Simulation summary

| Compound | Space group | Case | Theory | Remark | Result |
|---|---|---|---|---|---|
| cubic CdTe (110)/monoclinic Bi2In4S9 (001) stack | - | - | r2SCAN+rVV10 with HSE06 band edges | this method missed its lab check | conduction band offset of the film with respect to the substrate 0.16 eV |
| orthorhombic Au2Ag3Ba3 | Cmcm | 197Au Mössbauer spectroscopy | r2SCAN | - | electric quadrupole splitting at the gold nucleus 2.44 mm/s; principal component of the electric field gradient at the gold site 22.9 ×10²¹ V/m²; quadrupole asymmetry parameter for gold 0.16 |